DFT results

We ran Stillinger-Weber (force field) on CdHgSeTe [P3m1] (under +2.25% shear between [0001] and [11-20]) and found that its energy relative to the unstrained cell is 0.866 meV/atom and its shear stress is 0.397 GPa.
When α-BiFeO3 (biaxially strained by +1.5% in the (0001) plane) is calculated with MACE-MPA-0 (machine-learned potential), the energy relative to the unstrained cell is 5.197 meV/atom and the mean in-plane stress, positive in tension is 4.152 GPa.
We ran MACE-MPA-0 (machine-learned potential) on Ag5CuSn2 [Pmm2] (biaxially strained by -3% in the (001) plane) and found that its energy relative to the unstrained cell is 8.932 meV/atom and its mean in-plane stress, positive in tension is -2.641 GPa.
When ordered Mg0.5Zn0.5O [P4/mmm] ((001)-plane biaxial strain: +3%, cell clamped out of plane) is calculated with rigid-ion Morse (force field), the energy relative to the unstrained cell is 19.11 meV/atom and the mean in-plane stress, positive in tension is 9.949 GPa.
When Mg2AsCl [R3m] (+0.75% uniaxial strain along [0001]) is calculated with PET-OMAD-S+D3(BJ) (machine-learned potential) (remark: doubtful: it relaxed to a cell whose proportions differ from the given one's by over 8%), the energy relative to the unstrained cell is 0.156 meV/atom and the uniaxial stress, positive in tension is 0.195 GPa.
When cubic KTaO3 (under uniaxial strain of -1.5% in the [111] direction) is calculated with DFT-PBE, the energy relative to the unstrained cell is 2.430 meV/atom and the uniaxial stress, positive in tension is -3.820 GPa.
When CdGe2SiTe5 [P3m1] ((0001)-plane biaxial strain: -2.4%, cell clamped out of plane) is calculated with rev-vdW-DF2 (remark: doubtful), the energy relative to the unstrained cell is 10.73 meV/atom.
When ZnS [P63mc] (+4.5% biaxial strain in the (0001) plane) is calculated with MACE-MPA-0 (machine-learned potential), the energy relative to the unstrained cell is 34.11 meV/atom and the mean in-plane stress, positive in tension is 5.539 GPa.
We ran SevenNet-0 (machine-learned potential) on high-temperature Ru2Ge3 (biaxially strained by +0.75% in the (001) plane) and found that its energy relative to the unstrained cell is 0.922 meV/atom and its mean in-plane stress, positive in tension is 1.193 GPa.
We ran GFN1-xTB (tight binding) on ordered Si0.5Sn0.5 [Cm] (under uniaxial strain of -1% in the [010] direction) and found that its energy relative to the unstrained cell is 0.716 meV/atom and its uniaxial stress, positive in tension is -0.673 GPa.
We ran DFT-PBEsol on T′-phase La2CuO4 (under +2.25% shear between [100] and [001]) and found that its energy relative to the unstrained cell is 1.051 meV/atom and its shear stress is 1.067 GPa.
We ran GFN1-xTB (tight binding) on WMoS2Se2 [P3m1] (+1.2% biaxial strain in the (0001) plane) and found that its energy relative to the unstrained cell is 3.139 meV/atom and its mean in-plane stress, positive in tension is 2.233 GPa.
We ran DFT-PBEsol on Ge3Si11 [Imm2] (+3% uniaxial strain along [100], other dimensions held) and found that its energy relative to the unstrained cell is 9.599 meV/atom and its uniaxial stress, positive in tension is 4.916 GPa.
We ran PET-MAD-S 1.6 (machine-learned potential) on In3Al3PAs5 [Cm] (under uniaxial strain of -4.5% in the [001] direction) and found that its energy relative to the unstrained cell is 14.88 meV/atom and its uniaxial stress, positive in tension is -4.283 GPa.
When Sr2CuO3 [Immm] (under uniaxial strain of +0.75% in the [010] direction) is calculated with SevenNet-0 (machine-learned potential), the energy relative to the unstrained cell is 0.347 meV/atom and the uniaxial stress, positive in tension is 0.991 GPa.
We ran DFT-PBEsol on spinel LiZnNbO4 ((100)-plane biaxial strain: +1%, cell clamped out of plane) and found that its energy relative to the unstrained cell is 1.484 meV/atom and its mean in-plane stress, positive in tension is 2.675 GPa.